The (110) surface of CoCu2Al4 [C2/m] (7.9 Å film) was studied in r2SCAN, where its specific surface energy equals 1.25 J m⁻².

Within r2SCAN, a neutral vacant gold site in a sheet of AuCoF₆ (calculated in a cell of 32 atoms) is found to have a work function φ of 7.98 eV.

Within rVV10, a phosphorus dopant on an antimony site in SnSbTe₃ [P2₁/m] (substitution level 1/8) is found to have a substitutional energy of 0.72 eV.

Rb₂Si₂Se₅ [C2/c] was studied in B3PW91, where its calculated largest spacing between adjacent energy levels near the Fermi level equals 3.835 eV and its calculated energy gap between occupied and unoccupied states equals 3.835 eV.